{"compound": "InGaZnO4 in a low-density amorphous state at 5.24 g/cm³", "system": "O atom (bonded to 2 In and 1 Zn; 3.15 Å from the defect) at interstitial H (charge -1; as H on metal; nearest metals In at 1.9 Å, In at 2.1 Å, Ga at 3.1 Å, Zn at 3.3 Å and Zn at 3.5 Å)", "method": "HSE06 on r²SCAN geometries", "remark": "such values missed their lab check; a learned potential made the glass; usually not the lowest form at this charge", "quadrupole coupling C_Q of ¹⁷O [MHz]": 6.23}
{"compound": "amorphous SiO2 with 4.1 OH/nm²", "system": "reaction Ru(tmm)(CO)3 → Ru(tmm)(CO)2* + CO (Ru(tmm)(CO)3 = tricarbonyl(trimethylenemethane)ruthenium) at a full inhibitor layer of CF3COOH (bound by CF3COOH + OH* → C2O2F3* + H2O; 3.4 per nm²), less one molecule per cell,, in-plane cell area 1.45 nm²", "method": "ωB97M-V//r²SCAN+rVV10", "remark": "not checked against measurements; one patch of a glass that a learned potential made; the slab has a lower form", "reaction energy (from the separated reactants to the adsorbed products) [eV]": 0.76, "reaction energy (from the separated reactants to the separated products) [eV]": 0.92}
{"compound": "clean m-HfO2(-111)", "system": "surface Hf atom (bonded to 6 O, and to Cl of the adsorbate; 1.4 Å below the adsorbate-free surface's top heavy atom) beside intact adsorbed SiMe3Cl, at a coverage of 0.76/nm²", "method": "r²SCAN on r²SCAN+rVV10 geometries", "remark": "at best metastable, as a reacted form is lower", "Bader charge of Hf (ground state) [e]": 2.62, "Bader charge of Hf (with the core hole, counting its charge) [e]": 2.75}
{"compound": "uncovered (110) face of tungsten", "system": "surface W atom (bonded to 10 W, and to N and Si of the adsorbate; 0.1 Å above the adsorbate-free surface's top heavy atom) beside reacted SiH3(NiPr2) (split into C6H16NSi (on W) and H (on W)), at a coverage of 0.88/nm²", "method": "r²SCAN ΔSCF on r²SCAN+rVV10 geometries", "remark": "its lab check passed, but had no case like this; other products may be lower", "core-level W 4f7/2 binding energy (from the Fermi level, calibrated to one measured line) [eV]": 31.28, "core-level W 4f7/2 binding-energy shift (relative to the substrate's own line) [eV]": -0.11, "initial-state part of the W 4f7/2 shift (relative to the substrate's own line) [eV]": 0.07, "final-state (screening) part of the W 4f7/2 shift (relative to the substrate's own line) [eV]": -0.18}
{"compound": "bimolecular surface reaction of Zn(C2H5)2F and MoF5 adsorbates to Mo(C2H5)F5 and Zn(C2H5)F adsorbates on the (110) face of molybdenum", "method": "r²SCAN+rVV10//rev-vdW-DF2", "remark": "the same calculation in rev-vdW-DF2 missed its lab check; a bond is so stretched that an adsorbate may be little more than its pieces; the barrier may be far too high, as the path may not begin at the reactant's lowest pose; only an estimate, as no saddle converged; a reactant or product has no intact minimum", "activation barrier from the separately adsorbed reactants [eV]": 1.04}
{"compound": "clean (0001) facet of Ru", "system": "reaction Hf(NMe2)4 → C8H23HfN4* + H* (by C-H scission; Hf(NMe2)4 = tetrakis(dimethylamido)hafnium) at a full inhibitor layer of isopropanol (bound by iPrOH → C3H7O* + ½ H2; 3.8 per nm²), less one molecule per cell,, at a gas pressure of 10 Pa, in a 1.57 nm² simulation cell", "method": "transition-state theory on rev-vdW-DF2//r²SCAN+rVV10", "remark": "not checked against measurements; assumes that the H is carried off; no path to this product was searched; the inhibitors move aside, over an unknown barrier; with estimated vibrations", "log10 of the net rate per site in s⁻¹, ignoring competing reactions (150 °C)": -2.9, "log10 of the net rate per site in s⁻¹, ignoring competing reactions (250 °C)": -3.7, "log10 of the net rate per site in s⁻¹, ignoring competing reactions (350 °C)": -4.1}
{"compound": "diamond cubic silicon", "space_group": "#227", "system": "Al_Si-B_Si complex, ground-state configuration in each charge state", "method": "r2SCAN", "relaxation volume (charge -1, Fermi level at the valence band top) [Å³]": -12.2, "relaxation volume (charge -1, Fermi level at the conduction band bottom) [Å³]": -9.3, "slope of the formation energy with tensile biaxial strain in the (001) plane (charge -1, Fermi level at the valence band top) [meV/%]": 93, "slope of the formation energy with tensile strain under uniaxial stress along [110] (charge -1, Fermi level at the valence band top, minimum over orientations) [meV/%]": 24, "slope of the formation energy with tensile strain under uniaxial stress along [110] (charge -1, Fermi level at the valence band top, maximum over orientations) [meV/%]": 64}
{"compound": "Nb(Hf) substitutional point defect at the 180° domain wall with (100) wall plane in FE orthorhombic Pca2_1 HfO2", "system": "tetragonal mode preserved across the wall, polar layers in registry, charge state +1, defect at (0, 0, 0) in the nonpolar parent cell, one defect per 51 Å² of wall, wall motion with O remaining inside its cation tetrahedron", "method": "PBEsol on r²SCAN+rVV10 geometries", "remark": "not checked against measurements; the fixed cell favours places midway through a step; depends on the cell's width; uncorrected for its images' field, which can attract the wall", "barrier for the wall to step through the defect (easier direction) [eV]": 0.512, "barrier for the wall to step through the defect (harder direction) [eV]": 0.514, "highest overall climb for the wall to pass the defect (easier direction) [eV]": 0.512, "highest overall climb for the wall to pass the defect (harder direction) [eV]": 0.514}
{"compound": "3C-SiC (F-43m) with As on 1.56% of the C sites (7.6×10²⁰ cm⁻³)", "system": "periodic array of neutral dopants, at the undoped r2SCAN lattice, no spin-orbit coupling", "method": "HSE06 on r²SCAN geometries", "remark": "this method missed its lab check", "optical effective mass of the electrons [m_e]": 0.329, "unscreened plasma energy [eV]": 1.78}